With optB86b-vdW on r2SCAN geometries, we obtain for In diffusing by the vacancy mechanism in niobium subnitride (space group P3̄1m, #162) (Nb-site substitutional–vacancy pair, vacancy also on the Nb site) (remark: the same calculation in r2SCAN missed its lab check) an activation energy of diffusion at a fixed vacancy concentration of 2.91 eV.

Calculations on Y at the Hf position neighboring F at the O position in hafnium zirconate (space group Pc, #7) (polar orthorhombic phase, Hf and Zr in alternate (001) planes, charge -2, on the O site with 2 Zr at 2.04 to 2.16 Å and 1 Hf at 2.13 Å, atom: Zr with 6 O at 2.09 to 2.53 Å and 1 F at 2.18 Å, 2.2 Å from the defect) with r2SCAN ΔSCF (remark: such values missed their lab check, which had only other elements) yield a core-level Zr 3d binding-energy shift (relative to the perfect crystal) of -1.94 eV, an initial-state part of the Zr 3d shift (relative to the perfect crystal) of -1.00 eV and a final-state (screening) part of the Zr 3d shift (relative to the perfect crystal) of -0.94 eV.